Simulation summary

* Cu2S3SeSiSr [P1], -0.8% biaxial strain in the (001) plane: r²SCAN lattice constant a 5.910 Å, lattice constant b 5.944 Å, lattice constant c 6.226 Å, density 4.106 g/cm³, mean distance to the nearest neighbour 2.292 Å, shortest distance from Se to its first shell of neighbours 2.282 Å